Within r2SCAN+rVV10 shifted to the HSE06 gap, Ag4ZrSe4 (I-42m) is found to have a refractive index at 589 nm (E ⊥ c) of 2.90 and a nc(589 nm) of 2.88.